Calculated properties

r²SCAN+rVV10 predicts that monolayer SnS in the SnS-type structure (uniaxial strain ε = +2% (armchair), other in-plane axis fixed, optimized from a polar initial guess) (remark: not checked against measurements) has a shortest Sn-S distance (Sn with 5 neighbors) of 2.57 Å and a longest Sn-S distance (Sn with 5 neighbors) of 3.36 Å.